DFT results

| Crystal | Symmetry | Case | Functional | Result |
|---|---|---|---|---|
| Na5Li3S4 | Pm | - | MACE-MPA-0+D3(BJ) (machine-learned potential) | highest Γ-point phonon frequency of the simulation cell 451.2 cm-1 |
| As2Se2IBr | No. 6 | - | MACE-MPA-0+D3(BJ) (machine-learned potential) | highest Γ-point phonon frequency of the simulation cell 249.3 cm-1; ΔE_mix vs. P21/m AsSeBr and P21/m AsSeI 1.576 meV/atom |
| Bi2Te3 | No. 62 | - | rVV10 | highest Γ-point phonon frequency of the simulation cell 132.6 cm-1 |
| HgMnCl2 | No. 12 | ε_biax = +2.4% in the (010) plane | r2SCAN | highest Γ-point phonon frequency of the simulation cell 261.5 cm-1; maximum site-projected spin moment 4.560 Bohr magnetons |
| TaAsP | No. 2 | - | PET-MAD-S 1.6 (machine-learned potential) | highest Γ-point phonon frequency of the simulation cell 349.5 cm-1 |
| SnInBr3 | No. 12 | - | HSE06 | highest Γ-point phonon frequency of the simulation cell 174.1 cm-1 |
| PbLi2GeSeS3 | No. 8 | - | PET-OMat-S (machine-learned potential) | highest Γ-point phonon frequency of the simulation cell 373.4 cm-1; ΔE_mix vs. I-42m Li2PbGeSe4 and I-42m Li2PbGeS4 1.893 meV/atom |
| PbMg2Se2S | No. 12 | - | r2SCAN | highest Γ-point phonon frequency of the simulation cell 312.0 cm-1; ΔE_mix vs. P-3m1 Mg2PbS3 and P-3m1 Mg2PbSe3 4.245 meV/atom |